TM gives CaAg2Ga3 in P6/mmm a formation energy of -0.3 eV/atom.

r²SCAN predicts that LaYSbN2 in I4mm has a formation energy of -0.9 eV/atom.

TPSS gives Sr4N2HBr in R-3m a formation energy of -1.0 eV/atom.

GGA-PBEsol predicts that In5GaAs6 in P31m has a formation energy of -0.2 eV/atom.

RPA@r2SCAN gives LiZn2AlO4 in I-42m a formation energy of -2.4 eV/atom.

SevenNet-0 (machine-learned potential) predicts that TiNbGe in Pmm2 has a formation energy of -0.5 eV/atom.

vdW-DF gives CdSbS2Br in C2/m a formation energy of -0.8 eV/atom.

HSE06 predicts that InPdAu6 in I4/mmm has a formation energy of -0.2 eV/atom.

r2SCAN+D3(BJ)-ATM gives LaLuNb2S8 in I-4 (remark: doubtful: it includes the strain energy of another functional's geometry) a formation energy of -1.6 eV/atom.

SOGGA gives CaS3 (calcium trisulfide) in Aea2 a formation energy of -1.0 eV/atom.

LDA gives Au2In2TeSe3 in P1 (remark: doubtful: it includes the strain energy of another functional's geometry) a formation energy of -0.2 eV/atom.

SOGGA gives MgGa2Te4 in P-42m a formation energy of -0.4 eV/atom.

r²SCAN predicts that Mn2Sn in I4/mmm (remark: doubtful) has a formation energy of 0.0 eV/atom.

r²SCAN predicts that Na2HfBrI5 in I4mm has a formation energy of -1.4 eV/atom.

LDA gives Ba2Cu2HfSeS4 in C2/m (remark: doubtful: it includes the strain energy of another functional's geometry) a formation energy of -1.5 eV/atom.

r2SCAN+D3(BJ) gives AuCN (gold(I) cyanide) in P6mm (remark: doubtful) a formation energy of 0.3 eV/atom.

LDA gives Li4SrAs2 in R-3m a formation energy of -1.0 eV/atom.

HSE06 predicts that Ta2NbGe6 in C222 has a formation energy of -0.3 eV/atom.

HSE06 gives ScRu3C in Pm-3m a formation energy of -0.5 eV/atom.

GGA-PBEsol predicts that Sc4SnC2Se in P-6m2 has a formation energy of -1.0 eV/atom.

MS-PBEl gives Y2OsAgC in P4/mmm a formation energy of -0.4 eV/atom.

SCAN predicts that Sc6Sb2PS3 in C2/m (remark: doubtful: it includes the strain energy of another functional's geometry) has a formation energy of -1.6 eV/atom.

HSE06 predicts that Sn2GePb5 in P3m1 has a formation energy of 0.3 eV/atom.

PET-OMat-S (machine-learned potential) gives Ti4MoWAl6 in C2/m a formation energy of -0.3 eV/atom.

GGA-PBEsol predicts that TiPtZn in P4mm has a formation energy of -0.6 eV/atom.

GGA-PBEsol predicts that LaTi2CoIr in Cmcm has a formation energy of -0.5 eV/atom.

BLYP predicts that In3AlP3Sb in Cm (remark: doubtful: it includes the strain energy of another functional's geometry) has a formation energy of -0.3 eV/atom.

HSE06 predicts that Na2CdPbS2Se2 in Fmm2 has a formation energy of -0.7 eV/atom.

GGA-PBEsol gives Ba2SrRuSe6 in I4/m a formation energy of -1.1 eV/atom.

LAK predicts that HfTi2C3 in P3m1 (remark: doubtful: it includes the strain energy of another functional's geometry) has a formation energy of -0.7 eV/atom.

r2SCAN+D3(BJ)-ATM gives CaSb2S3O in Cm (remark: doubtful: it includes the strain energy of another functional's geometry) a formation energy of -1.1 eV/atom.

r²SCAN gives Hg8S5Te3 in P3m1 a formation energy of -0.2 eV/atom.